Computed values

[r2SCAN meta-GGA] Y2PtGa [Amm2]: lattice constant a = 4.395 Å, lattice constant b = 3.807 Å, lattice constant c = 10.91 Å, density = 8.049 g/cm³, mean distance to the nearest neighbour = 2.876 Å, mean distance from Ga to its 2 nearest neighbours = 2.762 Å